Calculated properties

r2SCAN + T-matrix and Boltzmann transport predicts that Te on C's site in 3C-SiC in F-43m (charge +1, 1 unpaired electron, no free-carrier scattering, 1e20 defects/cm³) (remark: this method missed its lab check on dopants that give free carriers; the defect's scattering is probably a little low; leaves out scattering by the defect's spin or reorientation) has an average inverse relaxation time for phonon-defect scattering at 2 THz (force-constant change ΔK only) of 0.078 ns⁻¹, an average inverse relaxation time for phonon-defect scattering at 3 THz (force-constant change ΔK only) of 0.47 ns⁻¹, an average inverse relaxation time for phonon-defect scattering at 4 THz (force-constant change ΔK only) of 1.9 ns⁻¹, an average inverse relaxation time for phonon-defect scattering at 6 THz (force-constant change ΔK only) of 28 ns⁻¹, an average inverse relaxation time for phonon-defect scattering at 8 THz (force-constant change ΔK only) of 160 ns⁻¹ and an average inverse relaxation time for phonon-defect scattering at 12 THz (force-constant change ΔK only) of 96 ns⁻¹.